First-principles data

When gaseous SiF(NH3)⁻ (triplet, in loosely held pieces, anion of: amminefluorosilicon) is calculated with PBE0-D3(BJ)//ωB97X-D3(BJ) (remark: the singlet is spin-contaminated, so the true gap is probably about twice this), the ΔE(triplet → singlet) excluding zero-point energy is 0.20 eV.
We ran B2GP-PLYP-D3(BJ)//ωB97X-D3(BJ) on gaseous TiF(NH3)⁻ (triplet, anion of: amminefluorotitanium) (remark: the singlet is spin-contaminated, so the true gap is probably about twice this; spin-contaminated) and found that its ΔE(triplet → singlet) excluding zero-point energy is 0.38 eV.
We ran r²SCAN-D4//ωB97X-D3(BJ) on gaseous RuH2F2 (name: difluorodihydridoruthenium) (remark: the singlet is spin-contaminated, so the true gap is probably about twice this) and found that its ΔE(triplet → singlet) excluding zero-point energy is 0.40 eV.
When gaseous TiF(NH3)⁺ (triplet, cation of: amminefluorotitanium) is calculated with ωB97M-V//ωB97X-D3(BJ) (remark: the singlet is spin-contaminated, so the true gap is probably about twice this), the ΔE(triplet → singlet) excluding zero-point energy is 0.29 eV.